Simulation summary

| crystal | system | theory | ΔE_mix vs. isostructural 2D NbWS4 and 2D NbWTe4 [meV atom⁻¹] |
|---|---|---|---|
| WNbTeS3 | free-standing 2D crystal | PBEsol | 10.79 |